diniobium nitride (Nb2N) in P-31m, No. 162, vacancy-mediated migration of manganese, substituting for Nb, as a complex with a vacant Nb site
functional: optB86b-vdW on r²SCAN geometries
magnetic moment of Mn (in the lowest state): 2.58 μB